DFT results

Calculations on Al10IrCu (Pmmm) (1 + 1 superlattice) with PET-MAD-S 1.6 (machine-learned potential) yield a volume of 15.1 A^3/atom.
Calculations on FeAlAg2Cl6I2 (P1) (1 + 1 superlattice) with LDA+U yield a maximum site-projected spin moment of 3.939 μB.
With HSE12s, we obtain for a sheet of SrH2S2 (two layers, turned 180°, H over S) an ionization potential (IP) of 6.01 eV.
With r2SCAN, we obtain for Ir5Ti (Cmmm) an a of 3.847 angstrom, a unit-cell parameter b of 11.63 angstrom, a c-axis lattice parameter of 3.852 angstrom, a mass per unit volume of 19.45 g/cm³, an average distance from each atom to its closest neighbor of 2.711 angstrom and a Ti–neighbour distance averaged over the 12 closest atoms of 2.724 angstrom.